Simulation summary

According to DFT-r2SCAN, RbAu (rubidium auride) in Pm3̄m, no. 221 has a net magnetic moment of 0.00 μB/atom.
According to DFT-r2SCAN, Sc₃Zr₂Si₃ in P6₃/mcm, no. 193 has a net magnetic moment of 0.00 μB/atom.
At the DFT-r2SCAN level, Cu7Sb in P-6m2 shows a net magnetic moment of 0.00 μB/atom.
At the DFT-HSE06 level, BiHg₂BeF₇ in P1, no. 1 shows a net magnetic moment of 0.00 μB/atom.
According to DFT-r2SCAN, Li₄SrSb₂ in P6₃/mmc, no. 194 has a net magnetic moment of 0.00 μB/atom.
At the DFT-r2SCAN level, TaOs2Zn in Fm-3m shows a net magnetic moment of 0.00 μB/atom.
At the r2SCAN+rVV10 level, Cs₃Pt₂Ge₂Br in F4̄3m, no. 216 shows a net magnetic moment of 0.00 μB/atom.
According to DFT-r2SCAN, LaY in P4/mmm has a net magnetic moment of 0.00 μB/atom.
At the optB86b-vdW level, Bi₂In₂Te₂Se₃ in R3̄m, no. 166 shows a net magnetic moment of 0.00 μB/atom.
According to DFT-r2SCAN, Mg2PaN3 in C2/m has a net magnetic moment of 0.00 μB/atom.
According to r2SCAN+rVV10, KZn₂As₂ in P3̄m1, no. 164 has a net magnetic moment of 0.00 μB/atom.
According to DFT-r2SCAN, Na2ZnGeS4 in C2/c has a net magnetic moment of 0.00 μB/atom.